DFT results

Compound; Space group; Case; Method; Remark; Result
KNaGeF6; F-43m, no. 216; (110) surface, slab thickness = 8.8 Å; GGA-PBE; -; ionization potential 8.4 eV
Ga5AlN6; P31m, no. 157; C substituting for N (site 3 of 3), doped with 5.56% carbon; GGA-PBE; doubtful: the moment doesn't fit the electron count, so bands are partly filled on this k-mesh; "net spin moment of the cell 0.849 μB; largest spin moment on one atom 0.208 μB"